BaRhO6I (P312, No. 149) | r²SCAN+D3(BJ)-ATM | ε_s: 9.5
NaCuSe (Cmcm), at 8 GPa | LDA | calculated E_gap: 1.15 eV
GaAl3N3As (Cm), at 8 GPa | r2SCAN | length of lattice vector a: 12.08 Å | b-axis lattice constant: 3.284 Å | c-axis length: 5.690 Å | ρ: 4.397 g cm⁻³ | ⟨d_NN⟩: 1.947 Å | smallest first-neighbour distance of nitrogen: 1.872 Å
ZrNbAl4 (F-43m), +0.5% biaxial strain in the (001) plane | PBEsol (remark: without LO-TO splitting) | highest optical phonon frequency at Γ: 518 cm-1